Computed values

When neutral gallium on the indium site (site 1 of 3) in Ga₃In₃SeTe₅ (space group Cm) (36-atom cell) is calculated with r2SCAN+D3(BJ), the mean outward displacement of first-shell atoms from the defect site is -0.168 Å and the largest atomic shift in the host crystal is 0.211 Å.
We ran r2SCAN meta-GGA on neutral barium on the strontium site (site 2 of 2) in ordered Ba₀.₂₅Sr₀.₇₅S (space group Cmmm) (48-atom cell) and found that its mean outward displacement of first-shell atoms from the defect site is 0.077 Å and its largest atomic shift in the host crystal is 0.085 Å.
When neutral iodine on the bromine site in Sr₂H₂BrI (space group P4mm) (24-atom cell) is calculated with r2SCAN meta-GGA, the mean outward displacement of first-shell atoms from the defect site is 0.021 Å and the largest atomic shift in the host crystal is 0.086 Å.
When a neutral selenium vacancy in ordered CdS₀.₆Se₀.₄ (space group Immm) (30-atom cell) is calculated with r2SCAN meta-GGA, the mean outward displacement of first-shell atoms from the defect site is 0.109 Å and the largest atomic shift in the host crystal is 0.134 Å.
We ran r2SCAN meta-GGA on a neutral yttrium vacancy in Zn₂YBaGe₂ (space group P6₃/mmc) (36-atom cell) and found that its mean outward displacement of first-shell atoms from the defect site is -0.127 Å and its largest atomic shift in the host crystal is 0.288 Å.
When a neutral Cr vacancy in KFeCr2O8 (space group C2/m) (36-atom cell) is calculated with r2SCAN meta-GGA (remark: not the ground state), the mean outward displacement of first-shell atoms from the defect site is -0.352 Å and the largest atomic shift in the host crystal is 1.673 Å.
We ran DFT (PBEsol) on neutral scandium on the manganese site in Fe₂MnScC (space group P4/mmm) (40-atom cell) and found that its mean outward displacement of first-shell atoms from the defect site is 0.188 Å and its largest atomic shift in the host crystal is 0.188 Å.
We ran r2SCAN meta-GGA on neutral bismuth on the rhodium site in Bi₄Au₂Rh (space group C2/m) (28-atom cell) and found that its mean outward displacement of first-shell atoms from the defect site is 0.281 Å and its largest atomic shift in the host crystal is 1.105 Å.
We ran r2SCAN meta-GGA on a neutral strontium vacancy in RuScSr₂O₆ (space group R3̄) (30-atom cell) (remark: not the ground state) and found that its mean outward displacement of first-shell atoms from the defect site is 0.037 Å and its largest atomic shift in the host crystal is 0.128 Å.
When a neutral Na-on-Sn antisite in Na2CdSnO4 (space group P2/m) (32-atom cell) is calculated with r2SCAN meta-GGA, the mean outward displacement of first-shell atoms from the defect site is 0.261 Å and the largest atomic shift in the host crystal is 0.341 Å.
We ran DFT (PBEsol) on a neutral oxygen vacancy (site 4 of 4) in NpNaCO₅ (space group Pmn2₁) (32-atom cell) and found that its mean outward displacement of first-shell atoms from the defect site is -0.121 Å and its largest atomic shift in the host crystal is 0.123 Å.
When neutral iridium on the rhodium site (next to 2 Ir and 10 Rh) in Rh₃Ir (space group Pmmm) (32-atom cell) is calculated with r2SCAN meta-GGA, the mean outward displacement of first-shell atoms from the defect site is -0.004 Å and the largest atomic shift in the host crystal is 0.007 Å.
We ran r2SCAN meta-GGA on a neutral B-on-Pt antisite (12-fold site) in CaPt3B (space group Pm) (30-atom cell) (remark: doubtful: the result may have an error that comes from the set-up or the analysis) and found that its mean outward displacement of first-shell atoms from the defect site is -0.531 Å.
We ran r2SCAN meta-GGA on a neutral hafnium vacancy in ordered Hf₀.₅Zr₀.₅N (space group P6̄m2) (48-atom cell) and found that its mean outward displacement of first-shell atoms from the defect site is 0.102 Å and its largest atomic shift in the host crystal is 0.105 Å.
We ran r2SCAN meta-GGA on a neutral nitrogen vacancy (site 1 of 2) in AlGa₅N₂P₄ (space group Cm) (36-atom cell) and found that its mean outward displacement of first-shell atoms from the defect site is 0.059 Å and its largest atomic shift in the host crystal is 0.495 Å.
When a neutral P-on-As antisite in Ga4P3As (space group P2221) (32-atom cell) is calculated with r2SCAN meta-GGA, the mean outward displacement of first-shell atoms from the defect site is -0.055 Å and the largest atomic shift in the host crystal is 0.056 Å.
We ran r2SCAN meta-GGA on neutral tellurium on the iridium site in Ir₂La₇Te₂ (space group Imm2) (33-atom cell) and found that its mean outward displacement of first-shell atoms from the defect site is 0.201 Å and its largest atomic shift in the host crystal is 0.508 Å.
We ran r2SCAN meta-GGA on a neutral iridium vacancy (site 1 of 3) in Ir₅WTi₆ (space group Cmmm) (36-atom cell) (remark: doubtful: the result may have an error that comes from the set-up or the analysis) and found that its mean outward displacement of first-shell atoms from the defect site is -0.048 Å.
When neutral nitrogen on the carbon site in MoNb₄CN₄ (space group P3m1) (40-atom cell) is calculated with r2SCAN meta-GGA, the mean outward displacement of first-shell atoms from the defect site is 0.000 Å and the largest atomic shift in the host crystal is 0.012 Å.
We ran DFT (PBEsol) on neutral germanium on the tellurium site (site 1 of 5) in ordered GeS₀.₃₇₅Te₀.₆₂₅ (space group Pm) (32-atom cell) and found that its mean outward displacement of first-shell atoms from the defect site is -0.096 Å and its largest atomic shift in the host crystal is 0.410 Å.
We ran r2SCAN meta-GGA on a neutral Si vacancy (site 3 of 3) in Si3CSn2 (space group Cm) (36-atom cell) and found that its mean outward displacement of first-shell atoms from the defect site is -0.100 Å and its largest atomic shift in the host crystal is 0.336 Å.
When a neutral Ti vacancy (site 2 of 2) in Ti2VRuO6 (space group R3) (40-atom cell) is calculated with r2SCAN meta-GGA, the mean outward displacement of first-shell atoms from the defect site is 0.107 Å and the largest atomic shift in the host crystal is 0.238 Å.
We ran r2SCAN meta-GGA on a neutral sulfur vacancy (site 2 of 2) in Cd₃S₂Te (space group P6₃mc) (48-atom cell) and found that its mean outward displacement of first-shell atoms from the defect site is -0.295 Å and its largest atomic shift in the host crystal is 0.951 Å.
We ran DFT (PBEsol) on a neutral Ga-on-Al antisite (site 3 of 4) in In2GaAl4P7 (space group Cm) (28-atom cell) and found that its mean outward displacement of first-shell atoms from the defect site is -0.003 Å and its largest atomic shift in the host crystal is 0.006 Å.